the gas-phase reaction Fe(dmap)2 + H2O → Fe(OH)(dmap) + Hdmap, dmap: 1-dimethylamino-2-propoxo
functional: transition-state theory on PBE0-D3(BJ)
remark: not checked against measurements; the saddle lies below the separated products; a ground state's spin is unsure; the reactants first form a complex; the barrier from the reactants' complex may be much higher
log10 of the rate per molecule in s⁻¹ under 100 Pa of the co-reactant (200 °C): 4.0
log10 of the rate per molecule in s⁻¹ under 100 Pa of the co-reactant (300 °C): 4.5
log10 of the rate per molecule in s⁻¹ under 100 Pa of the co-reactant (400 °C): 4.2